* NbTaZrN₃ (#44): GGA-PBE volume 11 Å^3/atom
* ZnMgSe₂ (#186), +3.6% biaxial strain parallel to (0001): GGA-PBE (remark: without LO-TO splitting) highest optical phonon frequency at Γ 298 1/cm